First-principles data

Gd-substituted polar orthorhombic HfO2 with Gd on 6.25% of cation sites and 1.56% of the O sites vacant to compensate it, (111) film, 0% epitaxial strain, one Hf30Gd2O63 SQS supercell | r2SCAN+rVV10 (remark: not checked against measurements) | average clamped static dielectric constant: 21.3 | clamped out-of-plane dielectric constant of the film (static): 21.1 | orientationally averaged ε_∞: 4.69 | static dielectric constant for E ∥ a (long axis), clamped cell: 18.8 | low-frequency dielectric constant along [010], clamped cell: 22.6 | κ along the polar axis c (static, fixed strain): 22.4
clean Si0.5Ge0.5(001)-2×1, band of the Si-H stretch of SiH bonded to two Ge and Si (one mode per cell) at the reacting site after the step SiH2Cl2(g) → SiHCl2* + H* (at the two atoms of one dimer (bare Si and bare Si)), cell covering 2.5 square nanometres | DFT (PBEsol) (remark: the product may have lower forms) | harmonic vibrational wavenumber ν̃: 2092 cm^-1
one rhodium atom on an unsupported, defect-free monolayer of 1H-MoSe2, in its adsorbed configuration | r2SCAN+rVV10 | electrons lost by Rh according to Bader charge analysis: 0.09 e | Hirshfeld-partitioned spin magnetization on Rh: 0.67 Bohr magnetons | total spin moment of the cell: 1 Bohr magnetons | shortest Rh-Se distance: 2.35 angstrom | shortest Rh-Mo distance: 2.79 angstrom
amorphous Ti54C36N10, melt-quenched, atoms at rest | r2SCAN + Kubo-Greenwood on PBEsol geometries (remark: this method missed its lab check on glasses; some light atoms bonded to each other; a learned potential made the glass) | residual resistivity ρ_0: 246 micro-ohm cm
Σ49 (9-14)[11-2] symmetric tilt grain boundary in fcc Ir | DFT (PBEsol) (remark: the same calculation in r2SCAN missed its lab check) | grain boundary energy per unit area: 2.100 J/m²
a rearranged form of amorphous SiO2 with F, after adsorbing 0.7 HF per nm², 1.45 nm² cell | r2SCAN+rVV10 (remark: a rebuilt layer, which a real surface needn't reach; one patch of a glass that a learned potential made) | E_vac(modified) − E_vac(unmodified), each relative to the potential deep in the slab: -0.23 eV
reaction SiH2N(C(CH3)(NCH(CH3)2))(CH(CH3)2)* → SiHN(C(CH3)(NCH(CH3)2))(CH(CH3)2)* + H* on Ni/Si-terminated NiSi(010) (axes b < a < c) | harmonic transition-state theory on rev-vdW-DF2 (remark: this method missed its lab check on barriers) | base-10 logarithm of the forward reaction rate constant in s⁻¹ at 200 °C: 9.3 | base-10 logarithm of the forward reaction rate constant in s⁻¹ at 300 °C: 10.0 | base-10 logarithm of the forward reaction rate constant in s⁻¹ at 400 °C: 10.5 | log₁₀(k_−1/s⁻¹), reverse step, per site with θ = 1 for each reacting adsorbate, T = 300 °C: 9.3
rutile titanium(IV) oxide in P4_2/mnm, F(O), charge 0, spin 1/2, about Cs symmetry, nucleus: O with 3 Ti at 1.90 to 2.04 Å, 2.04 Å from the atom with the most spin | r2SCAN on HSE06 geometries (remark: the sign means little, as η is near 1) | ¹⁷O nuclear quadrupole coupling e²Qq/h: 1.33 MHz
the gas-phase dissociative ionization e⁻ + AlH2(CF3) → AlH(CF3)⁺ (rearranged) + H + 2 e⁻ | PBE0-D3(BJ)//ωB97X-D3(BJ) (remark: not checked against measurements) | E_th (thermochemical, 0 K): 9.76 eV
gas-phase reaction GeH3I → GeH3 + I | CCSD(T)//PBE0-D3(BJ) | reaction enthalpy for bond cleavage at 298 K: 274.6 kJ/mol
hydrogenated amorphous SiC with 42 atomic percent hydrogen (simulated as Si40C44H60), one Kr atom, at the bottleneck of one cell, in a ring of 9 Si and 9 C atoms, centered 1.42 Å from the nearest atom of the unperturbed glass, shortest contact Kr–H 2.16 Å | r2SCAN on r2SCAN+rVV10 geometries (remark: not checked against measurements; the glass is a bond-switching model) | activation energy for permeation, from the gas phase to the top of the easiest path through the glass: 3.07 eV | diffusion activation energy E_D (maximum along the most favourable pathway through the glass, measured from the most stable site): 3.15 eV
the gas-phase reaction Ti(NEt2)4 → Ti(NHEt)(NEt2)3 + C2H4 | r2SCAN-D4//PBE0-D3(BJ) (remark: not checked against measurements) | enthalpy change of the reaction at 298 K: 72.8 kJ/mol
5-layer stack of MoS2 in AbA CaC BcB CaC AbA stacking, stacking written from the bottom layer up, anion sites capitalized | HSE06 on r2SCAN+rVV10 geometries (remark: not checked against measurements) | calculated electronic band gap: 1.5 eV
SiF3N(CH3)2 adsorbed at the (011) face of IrSi with Si termination (axis convention b < a < c) | detailed balance with unit sticking on optB88-vdW//rev-vdW-DF2 (remark: the same calculation in rev-vdW-DF2 missed its lab check on binding energies) | log10 of the desorption rate constant in s⁻¹ at 200 °C: 8.3 | log10 of the desorption rate constant in s⁻¹ at 300 °C: 10.0 | log10 of the desorption rate constant in s⁻¹ at 400 °C: 11.1
bare Al(111), Hf atom (in Cl3Hf; bonded to 3 Cl, and to 3 Al of the surface) of the adsorbed product of the step HfCl4 → HfCl3* + Cl*, coverage 0.91 per nm² | r2SCAN on r2SCAN+rVV10 geometries (remark: the product may have lower forms) | ground-state partial charge on Hf from Bader analysis: 1.88 e | Hf Bader charge (core-hole state, incl. hole charge): 1.29 e | gain in QTAIM electron population of the adsorbate due to the core hole (exaggerates the charge transfer): 1.38
the gas-phase reaction RuF6 → RuF5 + F | a collision-limit estimate on PBE0-D3(BJ) (remark: not checked against measurements) | upper bound on log10(k∞/s⁻¹) at 200 °C: -0.9 | upper bound on log10(k∞/s⁻¹) at 300 °C: 2.3 | upper bound on log10(k∞/s⁻¹) at 400 °C: 4.5
reaction AlH2(MeCp)* → AlH2* + (MeCp)* on Al/Sc-terminated Al3Sc(111) | harmonic transition-state theory on RPBE//rev-vdW-DF2 (remark: DFT didn't follow the whole path) | base-10 logarithm of the forward reaction rate constant in s⁻¹ at 200 °C: 5.9 | base-10 logarithm of the forward reaction rate constant in s⁻¹ at 300 °C: 7.1 | base-10 logarithm of the forward reaction rate constant in s⁻¹ at 400 °C: 8.0 | log₁₀(k_−1/s⁻¹), reverse step, per site with θ = 1 for each reacting adsorbate, T = 300 °C: 3.4 | log10 γ at 300 °C, γ = reaction probability per gas-surface collision: -3.0
Co + Sr system (two neutral atoms in free space), vs. E_cm, classical scattering on the repulsive part of V(r), lowest state found | scalar-relativistic MP2 (remark: not checked against measurements; less sure, as one determinant describes the pair poorly; far from CCSD(T), as second order isn't enough) | momentum transfer cross-section σ_mt at a collision energy of 100 eV: 3.60 Å² | momentum transfer cross-section σ_mt at a collision energy of 300 eV: 2.34 Å² | momentum transfer cross-section σ_mt at a collision energy of 1000 eV: 1.34 Å² | momentum transfer cross-section σ_mt at a collision energy of 3000 eV: 0.691 Å²
an O vacancy near the interface of amorphous Al2O3 on amorphous In3GaZn2O8, 5.1 Å into the amorphous Al2O3 from interface 2, total charge 0, reaction: the O vacancy + H2 → 2 H on its cations | r2SCAN+rVV10 (remark: one path at one site in one model; not checked against measurements) | initial-state energy relative to the isolated neutral site and gas-phase H2: 0.62 eV | E_TS − E(site⁰) − E(H2, gas): 1.54 eV | formation energy of the final state from the neutral site and gas-phase H2: -0.02 eV
free-standing (010) slab of monoclinic (P21/c) HfO2 with 6 cation layers, H2O coverage of 2 per 26 Å² on each side | one-shot HSE06 on r2SCAN+rVV10 orbitals and geometries (remark: this method missed its lab check; sensitive to the arrangement of H; the k-mesh can miss a band edge) | ionization energy from the bulk VBM averaged over both surfaces: 6.69 eV
otherwise H-covered Si(111), reaction GeCl4(g) → GeCl3* + Cl* (dissociative adsorption) at two neighbouring top atoms (bare Si and bare Si), 1.15 nm² cell | rev-vdW-DF2//r2SCAN+rVV10 (remark: r2SCAN+rVV10 missed its lab check on barriers) | ΔE‡ (from the adsorbed state): -0.09 eV | ΔE‡ measured from the infinitely separated reactants: -0.51 eV | backward reaction barrier: 2.82 eV | overall activation energy, largest rise from any state to a later one: 0.00 eV
SnNi4Sc in F-43m, r²SCAN geometry | DFT (PBEsol) | ρ₀λ figure of merit in the constant-mean-free-path approximation: 15.0 ×10⁻¹⁶ Ω m²
gaseous Mo(EtCp)H2⁺, triplet, rearranged, cation of: (ethylcyclopentadienyl)dihydridomolybdenum | PBE0-D3(BJ)//ωB97X-D3(BJ) | E_el(S = 0) − E_el(S = 1): 0.32 eV | electronic energy difference E(quintet) − E(triplet): 0.29 eV
dissociation of BHOCH(CH2N(CH3)2)(CH3)* into dmap* and BH* on the Cu(111) surface, dmap: 1-dimethylamino-2-propoxide | optB88-vdW//rev-vdW-DF2 (remark: not checked against measurements) | reaction energy with each species adsorbed separately: 1.08 eV
InGaZnO4 (amorphous, low density, 5.53 g/cm³), Zn atom (bonded to 4 O; 3.71 Å from the defect) at an O vacancy (charge 0; the missing O was bonded to 2 In and 1 Zn; nearest metals In at 1.6 Å, In at 1.9 Å, Zn at 3.4 Å, Zn at 3.4 Å and Zn at 3.5 Å) | HSE06 on r2SCAN geometries (remark: such values missed their lab check; a learned potential made the glass; the sign means little, as η is near 1) | zinc-67 quadrupolar coupling C_Q: -17.8 MHz
reaction Si3Cl8(g) + e⁻ → SiCl3SiClSiCl3⁻(g) + Cl(g), parent molecule: octachlorotrisilane | PBE0-D3(BJ)//ωB97X-D3(BJ) (remark: not checked against measurements) | E_th (thermochemical, 0 K): 1.00 eV
H_i point defect near the interface of a-HfO2 on a-InGaZn4O7, d = 6.4 Å from interface 2 into a-InGaZn4O7, bonding: 1 O (q = +1), 1 Ga (q = -1) | HSE06 hybrid DFT (remark: one site in one model) | total spin magnetization in charge state +1: 0.00 Bohr magnetons | d(H–O), shortest bond of the H atom, q = +1: 0.967 angstrom | IAO charge on the hydrogen atom (q = +1): 0.36 e
short-circuited Rh(111)/Pca2_1-ZrO2(001)/Rh(111) heterostructure, 8-cation-layer monodomain film, abrupt interfaces, face-centered cubic rhodium strained to match, cubic fluorite as the polarization reference | r2SCAN+rVV10 (remark: not checked against measurements) | lower principal misfit strain in the electrode fitted to the film (+ tensile, − compressive): -5.0 % | maximum principal strain of the electrode matched to the film (tensile positive): 3.8 %
a regular Si-O bond near the interface of amorphous HfO2 on amorphous SiO2, 1.3 Å into the amorphous SiO2 from interface 1, total charge 0, reaction: Si-O + a free H atom → Si• + H-O | RPBE (remark: one path at one site in one model; the bonds that change differ from those named; the path may cross electronic states; an end point may not be fully relaxed; more than one step, with one saddle converged; not checked against measurements) | forward energy barrier: 1.68 eV
gallium monoarsenide, interstitial H diffusion, path: the lowest for long-range travel, charge +1 | DFT (PBEsol) (remark: the same calculation in r2SCAN missed its lab check) | minimum eigenvalue of ΔP_ij = P_ij(saddle) − ⟨P_ij(ground state)⟩, averaged over orientations, P being the elastic dipole tensor (positive for expansion): -5.4 eV | intermediate principal component of the activation elastic dipole, saddle point minus orientation-averaged ground state (positive if it expands the crystal): -1.6 eV | largest principal value of the saddle-point elastic dipole tensor relative to the orientationally averaged ground-state dipole tensor (positive for lattice expansion): -1.4 eV
decomposition of surface-bound CH3C(C)CH3 to surface-bound CH3C(C)CH2 and hydrogen adatom on Rh(111) | RPBE//rev-vdW-DF2 | activation energy from the adsorbed reactant: 0.86 eV
decomposition of surface-bound CH3CHO to surface-bound CH2CHO and hydrogen adatom on Ru(0001) | harmonic transition-state theory on r2SCAN+rVV10//rev-vdW-DF2 (remark: the same calculation in rev-vdW-DF2 missed its lab check on barriers) | base-10 logarithm of the forward reaction rate constant in s⁻¹ at 200 °C: 12.8 | base-10 logarithm of the forward reaction rate constant in s⁻¹ at 300 °C: 12.8 | base-10 logarithm of the forward reaction rate constant in s⁻¹ at 400 °C: 12.9 | log₁₀(k_−1/s⁻¹), reverse step, per site with θ = 1 for each reacting adsorbate, T = 300 °C: 6.5 | log10 γ at 300 °C, γ = reaction probability per gas-surface collision: 0.0